First-principles data

HSE06 (relaxed in HSE06) predicts that vacant O site in low-density amorphous InGaZnO₄ (mass density 5.53 g/cm³) (168-atom sample no. 1, Fermi level at the conduction band minimum, against ½O2) (remark: a learned potential made the glass; not checked against measurements) has an E_f + E_m (lowest formation energy, long-range migration barrier), q = +2 of 4.02 eV.

transition-state theory on ωB97M-V//r2SCAN+rVV10 gives the reaction [C2H3O2]* + Ru(EtCp)(NC4H4) → EtCp* + [C2H3O2]Ru(NC4H4) (Ru(EtCp)(NC4H4) = (ethylcyclopentadienyl)(pyrrolyl)ruthenium) at a full inhibitor layer of acetic acid (bound by AcOH + OH* → C2H3O2* + H2O; 3.4 per nm²), less one molecule per cell, on amorphous SiO₂ surface bearing 4.1 OH groups per nm² (1.45 nm² cell, gas at 10 Pa) (remark: not checked against measurements; from a constrained structure, not a true saddle; one patch of a glass that a learned potential made; the slab has a lower form; with estimated vibrations) a base-10 logarithm of the per-site net rate in s⁻¹ at 150 °C, assuming no competing reactions of -34.1, a base-10 logarithm of the per-site net rate in s⁻¹ at 250 °C, assuming no competing reactions of -28.0 and a base-10 logarithm of the per-site net rate in s⁻¹ at 350 °C, assuming no competing reactions of -23.8.

LAK on r2SCAN geometries gives an O atom (bonded to 4 In; 2.84 Å from the defect) at interstitial H (charge -1; as H on metal; nearest metals In at 1.8 Å, In at 2.0 Å, In at 3.1 Å, In at 3.4 Å and In at 3.4 Å) in amorphous In₂O₃ (a-In₂O₃) (remark: such values missed their lab check; a learned potential made the glass; usually not the lowest form at this charge; includes a lasting rearrangement of the glass) a C_Q(¹⁷O) of -0.72 MHz.

rev-vdW-DF2//r2SCAN+rVV10 predicts that the reaction SiH3* → SiH2* + H* (decomposition of an adsorbed fragment; the group's H moves to a surface Si atom that is bonded to its site, and its Si atom bonds to a surface Si atom that is bonded to its site) at neighbouring atoms of two dimers in one row (Si-SiH3 and Si-H) on Si(001)-(2×1) with no spectator adsorbates around the reaction site (2.36 nm² cell) (remark: not checked against measurements; a state with two lone dangling bonds may have a lower, spin-polarized form) has a reaction energy ΔE of -0.12 eV.

rev-vdW-DF2//r2SCAN+rVV10 predicts that the reaction O-SiMe2(NMe2)* + H2O → O-SiMe2(OH)* + HNMe2 (co-reactant's ligand exchange; following O-H* + SiMe2(NMe2)2 → O-SiMe2(NMe2)* + HNMe2; the grafted Si is bonded to one O of the surface) on hydroxylated α-Al₂O₃(0001) surface (15.3 bridging OH nm⁻²) (1.37 nm² cell) (remark: not checked against measurements) has a reactant adsorption energy (negative if bound) of -0.62 eV, a reaction energy from separated reactants to separated products of -0.32 eV, a ΔE_rxn from the separated reactants to the separated products, at the most favourable site found of -0.50 eV, an E_rxn with the gaseous product still adsorbed, relative to the separated reactants of -0.84 eV and a ΔE_des of the gaseous product of 0.52 eV.

HSE06 on r2SCAN geometries predicts that an O atom (neighbours Ga at 1.92 Å (which has 3 O), Ga at 1.92 Å (4 O), Zn at 1.99 Å (4 O), In at 2.36 Å (6 O); 2.85 Å from the defect) at an O vacancy holding one H (charge -1; as H on metal; the missing O was bonded to 1 In, 1 Ga and 2 Zn; nearest metals Ga at 1.7 Å, Zn at 2.1 Å, In at 2.5 Å, Zn at 2.9 Å and Zn at 3.5 Å) in amorphous In-Ga-Zn oxide (In:Ga:Zn = 4:2:3) (remark: such values missed their lab check; a learned potential made the glass; it may ionize in a larger cell; metals trap two of the electrons, and in HSE06 such forms are almost never as stable as charge +1) has a C_Q(¹⁷O) of 4.53 MHz and a η_Q of 0.72.

PBE0-D3(BJ) gives gaseous Sn(dmp)2 (dmp: 3-dimethylaminopropyl) a magnitude of the dipole moment of 0.72 D, a HOMO level of -4.66 eV, a computed E_gap (HOMO-LUMO) of 4.45 eV, a zero-point vibrational energy (ZPVE) of 880.6 kJ/mol, a S⦵(298 K) of 541 J/(mol K) and a strongest infrared absorption peak, harmonic wavenumber of 2983 cm⁻¹.

B3LYP-D4/C-PCM predicts that the second transition state in the aqueous cleavage of the Si-O bond of Si(CH3)(OH)2-OH (a cluster model of a low-k organosilicate) by H3PO4 (3 further explicit waters, etchant at 1 mol/L, associative path; at this point: Si-O breaks) has a silicon–oxygen separation along the bond to the leaving group of 2.388 angstrom and an absolute value of the imaginary frequency of 87 cm⁻¹.

ωB97M-V with measured sublimation enthalpies and rev-vdW-DF2's formation energy of the solid predicts that the reaction 7/3 AlH3(N(CH3)3)(g) + 1/3 [CuI]3(g) → CuAl2(s) + 1/3 AlI3(g) + 7/3 N(CH3)3(g) + 7/2 H2(g) (remark: this method missed its lab check) has a ΔH(298 K) of reaction of -0.72 eV.

scalar-relativistic LDA gives an isolated pair of neutral Li and Br atoms (lowest electronic state found, head-on collision, by centre-of-mass energy) (remark: not checked against measurements) a r_min at 1 eV of 1.429 angstrom, a r_min at 3 eV of 1.361 angstrom, a r_min at 10 eV of 1.201 angstrom, a r_min at 30 eV of 0.961 angstrom, a r_min at 100 eV of 0.677 angstrom and a r_min at 300 eV of 0.4753 angstrom.

r2SCAN predicts that the coincidence interface of Cu(111) with W(110) (matched at 10:8 surface cells, rotated by 5.3°, W strained by -0.3% and -2.3%) (remark: an idealized interface) has a lowest formation energy of an interfacial Cu vacancy (against bulk Cu) of 0.94 eV and a lowest formation energy of an interfacial Cu interstitial (against bulk Cu) of 2.78 eV.

PBE0-D3(BJ)//ωB97X-D3(BJ) gives electron-impact ion-pair formation of I⁺ and Br⁻ from gas-phase IBr (remark: not checked against measurements) a minimum energy thermochemically required for the reaction at 0 K of 8.90 eV.

RPBE//rev-vdW-DF2 predicts that NO adlayer on Si-terminated NbSi₂(10-12) (1.53 nm² cell) (remark: not checked against measurements; the surface itself rearranges; at best metastable in rev-vdW-DF2) has an E_ads per adsorbate at 0.7 nm⁻² (average, negative = bound) of -1.94 eV, an E_ads per adsorbate at 2.6 nm⁻² (average, negative = bound) of -1.75 eV, an E_ads per adsorbate at 7.2 nm⁻² (average, negative = bound) of -1.55 eV, an E_ads per adsorbate at 7.8 nm⁻² (average, negative = bound) of -1.54 eV, an E_ads per adsorbate at 9.8 nm⁻² (average, negative = bound) of -1.31 eV and an E_ads per adsorbate at 10.4 nm⁻² (average, negative = bound) of -1.21 eV.

HSE06 predicts that a regular Si-O bond near the interface of nitrided SiO2 on 4H-SiC(11-20) (0.7 Å into the amorphous SiO2 from interface 1, total charge 0, reaction: Si-O + HF → Si-F + H-O) (remark: one path at one site in one model; an end point may not be fully relaxed; the path dips below its end; not checked against measurements) has an activation energy of the reverse reaction of 0.15 eV and a ΔE = E_final − E_initial of 0.96 eV.

LAK + a wind-force scattering model gives the migration of a lattice Mo atom into a neighboring V_Mo site in Mo₅Si₃ in No. 140 (3.02 Å jump with fractional vector 0.28, 0.08, 0.25, from the 16k Mo site to the 4b Mo site) (remark: the same calculation in r2SCAN missed its lab check; the calculated sign isn't robust; its sign is often wrong in transition metals) an electron-wind coefficient K = Z*_wind ρ for current along the jump (negative for a push along the electron flow) of 80 μΩ·cm.

r2SCAN+rVV10 gives the reaction Ta-O + HF → Ta-F + H-O of one molecule with one Ta-O bond in non-crystalline Ta₂O₅ (at one 1.84 Å bond picked as typical, with the attacked Ta bonded to 6 O, and the leaving O to 2 Ta at an angle of 145° to the bond) (remark: this method missed its lab check on reaction energies; a learned potential made the glass; other bonds change too; the search is unsure in glasses with a metal; the attacked bond doesn't fully break) a reaction free energy (25 °C, 1 bar of each gas) of 0.49 eV, a reaction free energy (400 °C, 1 bar of each gas) of 1.12 eV and a reaction free energy (900 °C, 1 bar of each gas) of 1.92 eV.

r2SCAN+rVV10//rev-vdW-DF2 gives adsorbed CH₃ on Rh(111) with preadsorbed Cl at 6.0 atoms/nm² (1.01 nm² cell) (remark: the same calculation in rev-vdW-DF2 missed its lab check on clean surfaces; the slab's lower magnetic state isn't used) an adsorption energy ΔE_ads (exothermic negative) of -1.99 eV and a change in adsorbate binding energy from the clean surface (positive = weakened, negative = strengthened) of 0.14 eV.

HISS predicts that the N_O defect in amorphous Ga₂O₃ (at an O site originally bonded to Ga at 1.90 Å, Ga at 1.90 Å, Ga at 1.98 Å) (remark: a learned potential made the glass; not checked against measurements, and a related check on crystals missed; one site in one model) has a reaction energy for filling the oxygen vacancy with ½N₂ (charge state 0 → -1, Fermi level at the CBM, negative if favorable) of -1.45 eV and a reaction energy for filling the oxygen vacancy with ½N₂ (charge state +2 → -1, Fermi level at the CBM, negative if favorable) of -3.53 eV.

harmonic transition-state theory on r2SCAN+rVV10//rev-vdW-DF2 predicts that CHCHCHC* → CHCHC* + CH* on Co/Si-terminated CoSi(100) (remark: the same calculation in rev-vdW-DF2 missed its lab check on barriers; the slab's lower magnetic state isn't used) has a base-10 logarithm of the forward reaction rate constant in s⁻¹ at 200 °C of -2.2, a base-10 logarithm of the forward reaction rate constant in s⁻¹ at 300 °C of 0.6, a base-10 logarithm of the forward reaction rate constant in s⁻¹ at 400 °C of 2.5 and a log10 of the reverse reaction rate per site in s⁻¹ at unit coverages and 300 °C of 4.2.

collision-limit rate theory on PBE0-D3(BJ)//ωB97X-D3(BJ) predicts that the vapor-phase ligand metathesis of In(CH₃)₃ with Al(C₂H₅)₃ giving In(C₂H₅)(CH₃)₂ and Al(C₂H₅)₂(CH₃) (remark: not checked against measurements; no saddle was found, and the real rate may be far lower) has an upper bound on log10(k_∞/cm³ molecule⁻¹ s⁻¹) at 100 °C of -9.6, an upper bound on log10(k_∞/cm³ molecule⁻¹ s⁻¹) at 200 °C of -9.6, an upper bound on log10(k_∞/cm³ molecule⁻¹ s⁻¹) at 300 °C of -9.5 and an upper bound on log10(k_∞/cm³ molecule⁻¹ s⁻¹) at 400 °C of -9.5.

r2SCAN+rVV10//rev-vdW-DF2 gives the elementary step NH₃* → NH₂* + H* on Ru(0001) precovered with 1.3 cyclopentadienyl groups per nm² (1.59 nm² cell) (remark: not checked against measurements) a reaction energy relative to isolated adsorbed species, without coadsorbate interactions of -0.34 eV.

ωB97M-V//ωB97X-D3(BJ) predicts that the process BF(NH₂)(g) + e⁻ → B(NH₂)(g) + F⁺(g) + 2e⁻ (remark: not checked against measurements) has a minimum energy thermochemically required for the reaction at 0 K of 22.88 eV.

RPBE//r2SCAN+rVV10 gives the reaction Ga (adatom) + Al (top layer) → Ga (top layer) + Al (adatom) (an adatom's exchange into the top layer) on clean AlN (11-20) facet (1.07 nm² cell) (remark: not checked against measurements) a barrier height of 2.63 eV and a reverse reaction barrier of 0.79 eV.

harmonic transition-state theory on r2SCAN+rVV10//rev-vdW-DF2 gives Al(CH₃CH(CH₂)CH₃)2(Cp)* → Al(CH₃CH(CH₂)CH₃)2* + (Cp)* on the Al/Ni-terminated NiAl(110) surface (remark: the same calculation in rev-vdW-DF2 missed its lab check on barriers; no saddle, as the path falls straight to the products) a base-10 logarithm of the forward reaction rate constant in s⁻¹ at 200 °C of 13.0, a base-10 logarithm of the forward reaction rate constant in s⁻¹ at 300 °C of 13.1, a base-10 logarithm of the forward reaction rate constant in s⁻¹ at 400 °C of 13.1, a log10 of the reverse reaction rate per site in s⁻¹ at unit coverages and 300 °C of 5.3 and a log10 of the fraction of gas-phase collisions with the surface that lead to reaction at 300 °C of 0.0.